DFT results

| Formula | Symmetry | Case | Functional | Remark | Result |
|---|---|---|---|---|---|
| Cr5B3 | I4/mcm | at 12 GPa | GGA-PBEsol | - | density of states N(E) averaged over approximately E_F ± 0.4 eV 0.755 states/eV per atom |
| Cr6AgSe8 | R-3 | - | OFR2 | - | density of states N(E) averaged over approximately E_F ± 0.4 eV 0.603 states/eV per atom |
| Co3PtNi2 | I41/amd | - | GGA-PBEsol | - | density of states N(E) averaged over approximately E_F ± 0.4 eV 1.185 states/eV per atom; spin polarization near the Fermi level -61.05 %; largest local magnetic moment (spin contribution) 1.715 μ_B |
| rhombohedral Cu3AlTi | R-3m | R-3m order with 57% unlike pairs | BEEF-vdW | - | density of states N(E) averaged over approximately E_F ± 0.4 eV 0.579 states/eV per atom; spin polarization near the Fermi level 6.78 %; largest local magnetic moment (spin contribution) 0.346 μ_B |
| WSn3Se8 | P3m1 | - | LDA | doubtful: the average over energy may be far from the value at the Fermi level itself, and can even change the other way | density of states N(E) averaged over approximately E_F ± 0.4 eV 0.259 states/eV per atom |
| orthorhombic Os3O6Br5Cl | Fmm2 | -1% uniaxial strain along [100] | TM | - | density of states N(E) averaged over approximately E_F ± 0.4 eV 0.669 states/eV per atom |
| V2Ta3Nb2C7 | R3m | +2.4% uniaxial strain along [0001] | LDA | - | density of states N(E) averaged over approximately E_F ± 0.4 eV 0.419 states/eV per atom |
| rhombohedral NiZnO2 | R3m | spins up-up-down-down | LDA | - | density of states N(E) averaged over approximately E_F ± 0.4 eV 0.793 states/eV per atom; largest local magnetic moment (spin contribution) 1.094 μ_B; total energy relative to the ferromagnetically initialised calculation 75.23 meV per Ni atom |
| orthorhombic GaAgTe2 | Amm2 | on the lattice of AgAlTe2 | r²SCAN-L | - | density of states N(E) averaged over approximately E_F ± 0.4 eV 0.271 states/eV per atom |
| trigonal SnGePb4 | P-3m1 | at 3 GPa | r²SCAN | - | density of states N(E) averaged over approximately E_F ± 0.4 eV 0.227 states/eV per atom |
| orthorhombic VHf2TiO8 | C222 | +2% biaxial strain in the (100) plane | r²SCAN | doubtful | density of states N(E) averaged over approximately E_F ± 0.4 eV 0.109 states/eV per atom; strain energy per atom 6.519 meV/atom |
| monoclinic Co6IrCu2Ru6 | Cm | +1.6% uniaxial strain along [001], other dimensions held | HSE | not the ground state | density of states N(E) averaged over approximately E_F ± 0.4 eV 0.490 states/eV per atom; spin polarization near the Fermi level -20.14 %; largest local magnetic moment (spin contribution) 2.345 μ_B |